crystal  space group  case  method  result
BaPdPtSb2  I4/mmm  -  r2SCAN, with independent particles  film's extinction coefficient k at 365 nm 1.94; film's refractive index n at 365 nm 2.14
ordered Hg0.5Cd0.5Te0.5Se0.5  R3m  element: Hg  r2SCAN+rVV10, harmonic  lowest optical phonon at Γ (negative if imaginary) by r2SCAN 20 cm⁻¹; highest phonon at Γ without the LO shift by r2SCAN 177 cm⁻¹; lowest phonon among the waves that double the cell (negative if imaginary) by r2SCAN 16 cm⁻¹; most imaginary phonon (negative, or 0 if there is none) by r2SCAN 0 cm⁻¹; top of the phonon spectrum by r2SCAN 192 cm⁻¹; mean phonon frequency by r2SCAN 101 cm⁻¹
BaTeS3  Pnma  -  r2SCAN+rVV10  lattice thermal conductivity in its best direction at 300 K by the Boltzmann equation in r2SCAN 0.81 W/(m K)
LaRhI  P-3m1  temperature: 30  Boltzmann equation in r2SCAN+rVV10  mean width of the phonons, as a share of their frequency, at 30 K by the Boltzmann equation in r2SCAN 0.07 %; share of the lattice thermal conductivity that is tunnelling between modes at 30 K by the Boltzmann equation in r2SCAN 0.05 %
HoAgTe2  P-42_1m  -  HSEsol  volume 28 Å³/atom
BaIn4Te7  Pmn2_1  -  G0W0 from r2SCAN, with spin-orbit coupling where it matters, at 300 K  density-of-states mass of the electrons by G0W0 0.66 mₑ
Cd3Nb6O11  P-3m1  -  DD-RSH-CAM with spin-orbit coupling  calculated excess of the least direct gap over the band gap by DD-RSH-CAM 0.23 eV
SrRu2Zn2B  P4/mmm  -  r²SCAN  volume 17 Å³/atom
Ni3ZnSi2  P1  -  r²SCAN  bulk modulus 191 GPa
La7Rh5  C2/m  -  r²SCAN  shear modulus 12 GPa; Young's modulus 32 GPa
LaPd3S4  Pm-3n  -  isotropic Eliashberg theory in r2SCAN  superconducting temperature by isotropic Eliashberg theory in r2SCAN 0.5 K
AlGeSe3  P-31m  -  r2SCAN+D4  lattice thermal conductivity in r2SCAN with dispersion forces at 300 K in the best direction 8.9 W/(m K)
YTeBr  Pmmn  temperature: 300  HSE06+D3  lattice thermal conductivity in its best direction at 300 K by the Boltzmann equation in HSE06 5.65 W/(m K); mean lattice thermal conductivity with one isotope of each element at 300 K by the Boltzmann equation in HSE06 4.06 W/(m K); share of the heat-carrying phonons' scattering that is by four-phonon collisions at 300 K by the Boltzmann equation in HSE06 19.0 %; free path beyond which half of the heat is carried at 300 K by the Boltzmann equation in HSE06 17.4 nm; lattice thermal conductivity along a at 300 K by the Boltzmann equation in HSE06 5.30 W/(m K); lattice thermal conductivity along b at 300 K by the Boltzmann equation in HSE06 5.65 W/(m K)
Mg2SnF6  P-31m  -  r2SCAN+rVV10  net moment 0.0 μB/atom
BiNiIO6  P-31c  -  r2SCAN+U  largest atomic moment 1.70 μB; magnetisation 0.00 T; lead of parallel spins over the best other order -2 meV per magnetic atom
Na3Sn4S8  P2/m  -  r2SCAN+rVV10  volume 23 Å³/atom
Zr8O2N3  C2/m  -  anisotropic Eliashberg theory in r2SCAN  superconducting temperature by anisotropic Eliashberg theory in r2SCAN 3.3 K
ErFe4B  P6/mmm  (10-11) slab  r²SCAN  work function 3.6 eV
CuGeAsTe  Pmn21  -  HSE06  energy of formation -0.1 eV/atom
Mo2CoBe3  P6_3/mmc  -  r2SCAN, harmonic  top of the phonon spectrum by r2SCAN 650 cm⁻¹; lowest phonon among the waves that double the cell (negative if imaginary) by r2SCAN 99 cm⁻¹; ratio of the lowest phonon gap's upper edge to its lower (1 if there is no gap) by r2SCAN 1.41; harmonic heat capacity per volume at 298 K by r2SCAN 2.975 MJ/(m³·K)
K3Se5  P1  -  Boltzmann equation in r2SCAN  mean width of the phonons, as a share of their frequency, at 300 K by the Boltzmann equation in r2SCAN 15.27 %
dichromium pentafluoride  C2/c  -  r2SCAN+U  calculated band gap 1.2 eV
Hf2FeAl3  R-3m  -  r²SCAN  net moment 0.3 μB/atom
Tl2Hg3S4  C2/c  -  HSE06  drain-induced barrier lowering of the n-type transistor 84 mV/V; mobility of electrons along the channel 34.7 cm²/(V s); rate at which polar phonons scatter the channel's electrons 129.8 per ps; subthreshold swing of the n-type transistor 76 mV per decade